CdZn$_2$I$_6$ (Fdd2, orthorhombic), temperature: 300 | Boltzmann equation in r2SCAN+rVV10 | BTE-calculated mean phonon thermal conductivity κ$_{ph}$ at room temperature using the r²SCAN functional: 0.20 W m-1 K-1 | 300 K lattice thermal conductivity (LTC) in the lowest-κ direction from r2SCAN Boltzmann transport calculations: 0.15 W m-1 K-1 | r2SCAN Boltzmann-transport lattice thermal conductivity anisotropy (highest/lowest direction) at room temperature: 1.72 | mode-averaged phonon linewidth normalized by frequency at room temperature in r2SCAN with van der Waals corrections: 6.3 % | relative coherence contribution to the lattice thermal conductivity at room temperature (dispersion-corrected r2SCAN): 45 %
BHSe (P6$_3$mc, hexagonal) | HSE06+D3 | V/N: 13.8 Å3/atom
NO2F (Cmc21) | HSE06 | theoretical smallest direct gap: 6.64 eV
Ba$_3$Ag$_4$Ga$_4$ (Immm, orthorhombic) | r²SCAN | theoretical band gap: 0.00 eV
Pb3Ga4Al6HfO20 (C2/m) | HSE06 | theoretical band gap: 4.37 eV
zinc blende BeSe (F$\bar{4}$3m, cubic), temperature: 300, mass of: Be, mass: 24.3 | Boltzmann equation in r2SCAN+rVV10, with Be's mass set to 24.3 | wave-like tunneling fraction of the lattice thermal conductivity at room temperature from the Boltzmann transport equation in r2SCAN with the mass of one element altered: 0.51 % | four-phonon scattering fraction for heat-carrying modes at room temperature from the Boltzmann transport equation with r2SCAN and an altered atomic mass for one element: 7.0 % | phonon mean free path at 50% cumulative lattice thermal conductivity at room temperature (BTE, r2SCAN, one element's mass changed): 147.5 nm | κ$_L$ along a at room temperature (BTE, r2SCAN, one element's mass modified): 67.40 W m-1 K-1 | b-axis lattice thermal conductivity at room temperature (BTE, r2SCAN) with the atomic mass of one element changed: 67.40 W m-1 K-1 | phonon thermal conductivity in the c direction at room temperature from the BTE with r2SCAN force constants and one element assigned a different mass: 67.40 W m-1 K-1
Ag2Zn2SiO5 (C2) | r²SCAN | bulk modulus B: 112 GPa
In$_4$TeSe$_2$ (Pnnm, orthorhombic) | r2SCAN+rVV10 | thermal-conductivity-weighted median phonon mean free path at room temperature from r2SCAN BTE calculations: 18.3 nm | four-phonon contribution to the total scattering rate of heat-carrying phonons at room temperature (BTE, r2SCAN): 14.6 %
Sc2AsTe (P63/mmc) | r²SCAN | electron-phonon resistivity at 300 K: 26.1 μΩ cm
ordered In$_{0.5}$Ga$_{0.5}$S (P6$_3$mc, hexagonal) | r2SCAN+rVV10 | theoretical band gap: 1.48 eV
Ga2OF4 (P-1), temperature: 300 | HSE06 | lattice thermal conductivity along the c axis at room temperature (BTE, HSE06): 2.13 W m-1 K-1
LiHfPdIn (F$\bar{4}$3m, cubic) | HSE06 | theoretical smallest direct gap: 1.60 eV
SrFe$_4$O$_7$ (P312, trigonal) | r²SCAN | bulk modulus B: 129 GPa
CuBe$_3$AlTe$_5$($\bar{1}$ 2 2) slab (P1, triclinic) | r2SCAN+rVV10 | γ$_{surf}$: 0.57 J/m²
BaTa$_2$Nb$_5$O$_9$ (P4/mmm, tetragonal) | GGA-PBEsol | magnetic moment per atom: 0.00 Bohr magnetons per atom
WBO$_3$ (R$\bar{3}$c, rhombohedral), temperature: 300 | Boltzmann equation in r2SCAN+U | mean fractional linewidth ⟨Γ/ω⟩ at room temperature from the r2SCAN+U phonon Boltzmann equation: 0.61 % | κ$_C$/(κ$_P$ + κ$_C$) at room temperature (r2SCAN+U phonon BTE): 0.88 %
RhIrSe$_3$ (Pca2$_1$, orthorhombic) | r2SCAN+rVV10 | modulus of rigidity (G): 77 GPa | elastic modulus (E): 198 GPa
Tl$_2$AlTa$_2$VO$_{10}$ (Pna2$_1$, orthorhombic) | r²SCAN | bulk modulus B: 59 GPa
LuCuZnAsP (P3m1), temperature: 900, bands: hse06, carriers: electrons, doping: 19 | phonons at Γ and the response to a field (r2SCAN) | ε$_{static}$ as supplied to AMSET: 25.3 | effective POP energy: 27 meV
LaLuV$_2$O$_6$ (Pmn2$_1$, orthorhombic), temperature: 300 | Boltzmann equation in PET-OMat, on a structure that the potential relaxed and DFT didn't (remark: without scattering by spins) | lattice thermal conductivity along the b axis at room temperature from the Boltzmann transport equation with a machine-learning potential: 3.79 W m-1 K-1 | phonon thermal conductivity along the c axis at room temperature from the BTE with an ML potential: 4.87 W m-1 K-1
MgAl$_2$Si$_2$ (P$\bar{3}$m1, trigonal) | time-dependent r2SCAN | main EELS peak energy (TDDFT): 15.3 eV
Si$_5$C$_2$N$_4$(1 3 $\bar{1}$) slab (Cm, monoclinic) | r²SCAN (remark: may be polar) | γ$_{surf}$: 3.17 J/m²
NiPdO$_3$ (R$\bar{3}$, rhombohedral) | r2SCAN+U | maximum magnetic moment on an individual atom: 1.65 μB | μ$_{0M}$: 0.00 T | E(lowest non-FM order) − E(FM): -5 meV per magnetic atom
Cr$_2$Rh$_4$Ga$_7$ (R$\bar{3}$m, rhombohedral) | r²SCAN | magnetic moment per atom: 0.00 Bohr magnetons per atom